First-principles data

Calculations on a Ge dangling bond (backed by three Ge) near the interface of GeO2 on Ge(111) (1.0 Å into the Ge from interface 1, total charge 0, reaction: Ge• + H2 → Ge-H + H) with LC-ωPBE (remark: one path at one site in one model; the released atom ends up bonded, not free; may include a change elsewhere in the stack; the reactants have a lower arrangement; not checked against measurements) yield an energy of the initial state relative to the neutral dangling bond alone and H2 in the gas of 0.45 eV.